{"formula": "Mn2FeCl6", "sg": "P-31m", "xc": "r²SCAN+U", "remark": "the magnetic order is undecided", "net magnetization [Bohr magnetons per atom]": 1.6}
{"formula": "K2SO4", "sg": "P63mc", "xc": "PBE", "net magnetization [Bohr magnetons per atom]": 0.0}
{"formula": "Ba2LaInSe5", "sg": "Cmc21", "xc": "r²SCAN", "net magnetization [Bohr magnetons per atom]": 0.0}
{"formula": "Al3O4F", "sg": "Cc", "xc": "r²SCAN", "net magnetization [Bohr magnetons per atom]": 0.0}